Crystal & Symmetry & Case & Theory & Remark & Result \\
\hline
orthorhombic IrSi & Pnma & random distribution of iridium vacancies, defect-to-lattice-site ratio 3.0:100, corresponding to 6% of the iridium positions & DFT (PBEsol) & part may come from the host's own distortion & root-mean-square displacement of atoms from their ideal lattice positions 0.12 angstrom; largest principal strain against the perfect crystal at equal volume (in any cell, uncertain by up to 2 points) 0.5 % \\
isolated Pd atom on substrate-free 1T-PtS$_{2}$ single layer with a cross-layer S vacancy pair on nearest-neighbour top and bottom sites & - & at its adsorption site & r2SCAN+rVV10 & - & net Bader charge of Pd 0.12 e; Hirshfeld moment on Pd 0.00 μB; total magnetisation 0 μB; minimum Pd–Pt distance 2.55 angstrom \\
non-crystalline InGaZnO$_{4}$ formed by cooling at 3 kelvin per picosecond & - & O atom (bonded to 3 In; 3.09 Å from the defect) at an O vacancy holding one H (charge +1; as H on metal; the missing O was bonded to 1 In and 2 Ga; nearest metals Ga at 1.5 Å, Ga at 2.0 Å, In at 2.5 Å, In at 3.2 Å and Ga at 3.6 Å) & HSE06 on r2SCAN geometries & such values missed their lab check; a learned potential made the glass; includes a lasting rearrangement of the glass & NQCC C_Q for ¹⁷O 4.48 MHz \\
GaAs (F-43m) with Cd on 1.56% of the Ga sites (3.4×10²⁰ cm⁻³) & - & periodic array of neutral dopants, at the undoped r2SCAN lattice, no spin-orbit coupling & TASK on r2SCAN geometries & not checked against measurements & Fermi level position below the VBM in a rigid-band model of the undoped host with the same number of holes 0.151 eV; rigid-band DOS at E$_{F}$ of the host at the same p-type carrier concentration 3.5e+21 per eV per cm³ \\
polar orthorhombic (Pca21) Hf$_{0.5}$Zr$_{0.5}$O$_{2}$ with Sc on 6.25% of the cation sites and compensating vacancies on 1.56% of the O sites & - & film orientation (001), +1% biaxial strain, Hf$_{15}$Zr$_{15}$Sc$_{2}$O$_{63}$ simulation cell, one quasi-random structure & r2SCAN+rVV10 & - & Q$_{Bader}$(Sc), mean 2.12 e; Q$_{Bader}$(Hf), mean 2.73 e; Q$_{Bader}$(Zr), mean 2.69 e; Q$_{Bader}$(O), mean -1.36 e \\
amorphous SiCN:H with a hydrogen content of 21 at.% (simulation cell Si$_{46}$N$_{32}$C$_{26}$H$_{28}$) & - & reaction Si-H + NH3 → Si-NH2 + H2 of one molecule with one Si-H bond, local environment of one typical 1.49 Å bond: 1 H, 1 N and 2 C around the attacked Si, 1 Si on the leaving H & r2SCAN+rVV10 & the glass is a bond-switching model; this glass's gap and easiest reactions may be those of defects & calculated gamma-point energy gap of the simulation cell before exposure to the molecule 3.15 eV; calculated cell bandgap at the Γ point with the molecule adjacent, prior to reaction 3.21 eV; calculated Γ–Γ gap of the periodic cell in the product configuration 3.19 eV \\
isolated neutral Ar–Rh diatomic system & - & lowest-energy spin-unrestricted solution found & scalar-relativistic r2SCAN & - & 2M_S at R = 1.2 Å 1; 2M_S at R = 1.3 Å 1; 2M_S at R = 1.4 Å 1; 2M_S at R = 1.5 Å 1; 2M_S at R = 1.6 Å 1; 2M_S at R = 1.8 Å 1 \\
BN & F-43m & intrinsic stacking fault on (111), under 3% tensile strain along the plane's normal, counting the work against that constant stress, repeated every 49 Å & HSE06 on r2SCAN geometries & not checked against measurements & calculated reference band gap, defect-free bulk 5.712 eV \\